Computed values

At the r2SCAN+D3(BJ) level, high-temperature CuCN (lattice fixed to that of AgCN) shows an elastic modulus C13 of -3.98 GPa, an elastic modulus C33 of 122.4 GPa, an elastic modulus C44 of 14.48 GPa and a ν_VRH of 0.010.